{"formula": "alpha-quartz GeO2", "sg": "P3221", "case": "-0.75% biaxial strain in the (11-20) plane", "xc": "PBE", "CBM effective mass [m_e]": 0.42}